{"formula": "Ba2Ag3GaSn4", "sg": "P-4m2", "case": "Cd substituting for Ag (4-fold site), 1 in 12", "xc": "r2SCAN", "substitutional energy [eV]": -0.24}
{"formula": "V9Ir", "sg": "No. 12", "xc": "HSEsol+SOC", "theoretical energy gap [eV]": 0.00}
{"formula": "BaLa2Pt", "sg": "No. 166", "xc": "PET-MAD-S 1.6 (machine-learned potential)", "atomic volume [Å3/atom]": 41.2}
{"formula": "CsAuH3", "sg": "No. 139", "case": "(100) surface plane, 12.5 Å film", "xc": "HSE06", "ionization energy [eV]": 5.85}
{"formula": "zircon-type LuVO4", "sg": "No. 141", "case": "Lu-site W (W_Lu), 1 in 6", "xc": "r²SCAN+D3(BJ)-ATM", "substitutional energy [eV]": 7.73}
{"formula": "ThRhSb", "sg": "No. 216", "xc": "r²SCAN+SOC", "atomic volume [Å3/atom]": 25.1}
{"formula": "D022 TaAl3", "sg": "I4/mmm", "case": "Nb substituting for Ta, 1 in 9", "xc": "r²SCAN+SOC", "mean density of states in a window of roughly ±0.4 eV centred on EF [states/eV per atom]": 0.155}
{"formula": "Ag4Au4Al", "sg": "Cm", "xc": "HSE06", "theoretical energy gap [eV]": 0.00}